Calculated properties

(110)-oriented chalcopyrite MgSb2Sn surface; RPBE (remark: on (110), C nearest to Sb, O to Mg and Sb); E_ads(dissociated CO2, adjacent fragments, RPBE): 0.46 eV
(101)-oriented tetragonal MnSb2Sn surface in I-42d, #122; RPBE (remark: on (101), C next to Mn, O to Mn and Sb); E_ads(dissociated CO2, adjacent fragments, RPBE): 0.66 eV
(0001)-oriented rhombohedral N4Nb2Ti3Zn2 surface in R-3m, #166; RPBE (remark: on (0001), C next to Zn, O to Nb and Zn); E_ads(dissociated CO2, adjacent fragments, RPBE): 0.62 eV